{"compound": "YTiO3", "space_group": "Cc", "method": "r2SCAN+U", "Bader volume averaged over Y sites [Å³]": 12.0, "Bader volume averaged over Ti sites [Å³]": 9.6, "Bader volume averaged over O sites [Å³]": 14.1}
{"compound": "TiHfSi2", "space_group": "Pmn21", "method": "r²SCAN", "ΔHf [eV/atom]": -0.8}
{"compound": "SrIn2Ge", "space_group": "P21/m", "method": "r²SCAN", "ħω_p [eV]": 2.98, "Fermi velocity vF (rms) [×10⁵ m/s]": 6.06, "ρλ [×10⁻¹⁶ Ω m²]": 37.1, "min. plasma freq. [eV]": 1.69, "largest intraband plasma frequency [eV]": 3.65, "electrical resistivity times electron mean free path (ρ·λ) for transport along the best axis [×10⁻¹⁶ Ω m²]": 26.1}
{"compound": "BeICl", "space_group": "C2/m", "method": "r2SCAN+rVV10 shifted to the HSE06 gap", "direct absorption edge (α = 1 μm⁻¹) [eV]": 6.07, "theoretical offset of the absorption onset above the band gap [eV]": 0.28, "direct absorption edge (α = 10 μm⁻¹) [eV]": 6.38, "α_dir(589 nm) [per μm]": 0.00, "ideal solar cell efficiency for a 0.5 μm thick absorber with direct absorption only [%]": 0.0}
{"compound": "PtSbAs", "space_group": "P21/c", "method": "r²SCAN", "number of electrons in occupied 5d states per Pt atom": 8.8, "occupied Pt 5d band center relative to the Fermi level [eV]": -4.39, "number of electrons in occupied 5s states per Sb atom": 1.7, "occupied Sb 5s band center relative to the Fermi level [eV]": -9.80, "number of electrons in occupied 5p states per Sb atom": 3.2, "occupied Sb 5p band center relative to the Fermi level [eV]": -3.85}
{"compound": "Pt9CoFe2", "space_group": "P4/mmm", "method": "r²SCAN", "V/N [Å^3/atom]": 15}
{"compound": "Cu4Ta5Ge4", "space_group": "I4/m", "method": "r²SCAN", "⟨ε2^inter⟩ (800–2500 nm)": 37}
{"compound": "Fr2NaScBr6", "space_group": "Fm-3m", "method": "r2SCAN+rVV10 shifted to the HSE06 gap", "zero-frequency electronic refractive index": 1.82, "high-frequency dielectric constant": 3.31, "n(589 nm)": 1.86, "reciprocal dispersive power": 28, "direct absorption edge (α = 1 μm⁻¹) [eV]": 4.68, "theoretical offset of the absorption onset above the band gap [eV]": 0.14}